Computed values

bare NiSi (010) substrate (Pnma axes, b < a, c), N atom (bonded to 2 H, and to Si of the surface) of intact adsorbed NH2, at a coverage of 0.89/nm² by r2SCAN+rVV10 (remark: the thin slab distorts; the surface is metastable, as it has a lower form) => bond length N-H 1.01 Å, bond length N-Si (to the surface) 1.71 Å, height above the adsorbate-free surface's top heavy atom 1.8 Å
anatase TiO2 with 1 Mg for Ti and 1 O vacancy in 8 formula units, lowest arrangement found, stress-free, space group Cm, the ideal anatase cell's axes a ≤ b by DFT (PBEsol) (remark: not checked against measurements; the anatase cell is probably only metastable; an anion lies between two sites, so this means little; the cell is polar, so this may be a frozen ferroelectric's response; includes local shifts around the defects) => ionic polarization from formal charges 8.0 μC/cm²
loss of S⁻ from MoSCl$_{4}$ on gas-phase electron attachment to leave neutral MoCl$_{4}$ by B2GP-PLYP-D3(BJ)//ωB97X-D3(BJ) (remark: not checked against measurements) => thermochemical threshold energy at 0 K 1.39 eV
a-In-Zn-O (cation ratio In:Zn = 1:5), Zn atom (neighbours O at 1.93, 1.94, 1.95 and 2.09 Å; nearest metal Zn at 2.68 Å; 3.91 Å from the defect) at interstitial H (charge +1; as a hydroxyl; nearest metals Zn at 2.4 Å, Zn at 2.5 Å, Zn at 2.6 Å, Zn at 2.6 Å and Zn at 2.7 Å) by HSE06 ΔSCF on r2SCAN geometries (remark: not checked against measurements; a learned potential made the glass; includes a lasting rearrangement of the glass; without the cell's charged background, about 0.2 eV higher per unit of positive charge) => core-level Zn 2p binding-energy shift (relative to its element's mean in the defect-free film) -0.10 eV